First-principles data

monoclinic hafnia in P21/c, No. 14, N_i–N_i; HSE06; metastable (+4/+5) charge transition level above the VBM 0.22 eV; metastable (+4/+5) charge transition level below the CBM 5.47 eV; metastable (+3/+4) charge transition level above the VBM 1.76 eV; metastable (+3/+4) charge transition level below the CBM 3.93 eV; metastable (+2/+3) charge transition level above the VBM 0.28 eV; metastable (+2/+3) charge transition level below the CBM 5.41 eV